| formula | space group | case | functional | ΔE<sub>sub</sub> [eV] |
|---|---|---|---|---|
| rhombohedral lithium silver tantalum oxide LiAgTa<sub>2</sub>O<sub>6</sub> | R3 | tungsten at the tantalum position (site 1 of 2), sublattice concentration 1/8 | DFT (PBEsol) | 3.21 |
| tetragonal ordered Cd<sub>0.5</sub>Hg<sub>0.5</sub>Te | P-4m2 | arsenic at the tellurium position, sublattice concentration 1/16 | r2SCAN meta-GGA | 1.17 |